Computed values

| Formula | Symmetry | Case | Method | Result |
|---|---|---|---|---|
| KAuBr₃ | - | thin film exposing the (100) face, about 11 Å thick, orientation given in the ordered crystal's axes, with iodine in place of the outermost bromine | PBEsol | mean distance to the nearest neighbour 2.654 Å; height between the outermost atoms 10.95 Å |
| Nb₂W₅C₂N₅ | P6̄m2 | Zr_W (site 1 of 3), 20% Zr doping | r2SCAN | lattice constant a 2.939 Å; lattice constant c 20.08 Å; mean distance from the doped site to its 6 nearest neighbours 2.323 Å; change in volume per atom 2.599 % |